## monoclinic Cu₅ThSb₃ (No. 11)
r²SCAN+rVV10 results
formation energy: -0.28 eV per atom